Cl/Ge(001)-(2×1), Cl-covered everywhere but the reaction site, reaction GeCl2(g) → GeCl2* (addition to dangling bonds; the Ge atom bridges the two sites) at the two atoms of one dimer (bare Ge and bare Ge), 2.56 nm² surface cell; rev-vdW-DF2//r2SCAN+rVV10 (remark: not checked against measurements; one of the step's bonds has already formed); adsorption energy before reaction (negative if bound): -0.39 eV
α-quartz SiO₂(0001), fully dehydroxylated, Si–O–Si bridged, etch step (*O)3SiF + HCl(g) → (*O)2SiClF + *OH (HCl breaking the Si-O back bond; once the site has reacted with 1 HF), 1.44 nm² surface cell; RPBE//r2SCAN+rVV10 (remark: not checked against measurements); reactant adsorption energy (negative if bound): 0.05 eV; reaction energy ΔEr (product relative to isolated reactants): 1.08 eV; reaction energy ΔE at the best site identified (product minus isolated reactants): 0.50 eV
Si(110):H (1 H per top Si), etch step (*Si)(*SiH)2Si• + XeF2(g) → (*Si)(*SiH)2SiF + XeF(g) (the dangling bond taking F from XeF2), 1.25 nm² surface cell; RPBE//r2SCAN+rVV10 (remark: not checked against measurements); reactant adsorption energy (negative if bound): 0.13 eV
OH/H-terminated Si₀.₅Ge₀.₅(100), OH on the dimer Si and H on the dimer Ge, alternating sides along the row, reaction O-H* + AlMe3 → O-AlMe2* + CH4 (first ligand exchange), 1.22 nm² surface cell; ωB97M-V//r2SCAN+rVV10 (remark: not checked against measurements; one random arrangement of the alloy); adsorption energy before reaction (negative if bound): -1.43 eV; overall reaction energy, from separated reactants to separated products: -2.15 eV; reaction energy from separated reactants to adsorbed products, before desorption: -2.32 eV; ΔE_des of the gaseous product: 0.17 eV